| crystal | space group | method | remark | energy of mixing from InGaSb2 and InGaAs2 in the P4/nmm structure [meV/atom] |
|---|---|---|---|---|
| InGaSbAs | P4/nmm | HSE06 hybrid DFT | doubtful: the cell and its end members may not have kept one structure | 9.506 |